| formula | case | theory | remark | result |
|---|---|---|---|---|
| am-InGaZnO4 with a surface OH concentration of 6.9 per nm² | Br atom (in Br2HOSn; bonded to Sn; one of 2 alike) of the adsorbed product of the step O-SnBr3* + H2O → O-SnBr2(OH)* + HBr (earlier: SnBr4 binds at O-H and loses Br as HBr), surface concentration Γ = 0.86 nm⁻² | r2SCAN on r2SCAN+rVV10 geometries | one small patch, and a learned potential made the glass; the surface is metastable, as it has a lower form; the product may have lower forms | Bader effective charge of bromine in the ground state -0.53 e; Bader charge on core-ionised Br, counting the hole's positive charge 0.15 e; Bader electron gain ΔN of the adsorbate in response to core ionization (overestimates the transferred charge) 0.22; range of initial-state Br 3d5/2 core-level shifts among like atoms (max − min) 0.07 eV |
| Si(100)-(2×1) with two Br atoms per dimer, one at each end | surface Br atom (bonded to Mo of the adsorbate; 2.5 Å above the adsorbate-free surface's top heavy atom) beside reacted MoO2Cl2 (turned into BrCl2MoO2 (with Br from the slab, on Si)), surface concentration Γ = 0.85 nm⁻² | r2SCAN on r2SCAN+rVV10 geometries | other products may be lower; less sure, as electrons probably drifted into a level that the hole pulls down | Bader charge on core-ionised Br, counting the hole's positive charge 0.16 e |